Calculated properties

gaseous H3PO3, name: phosphonic acid | ωB97X-D3(BJ) | shortest P-O bond length 1.464 Å | longest P-O bond length 1.590 Å | O-H bond length 0.965 Å | P-H bond length 1.395 Å